Computed values

CaRu2O6 [P-31m] by r2SCAN -> lattice parameter a 5.211 Å, c-axis lattice parameter 4.785 Å, density 4.991 g/cm^3, average nearest-neighbour interatomic distance 1.980 Å, shortest nearest-neighbor distance 1.928 Å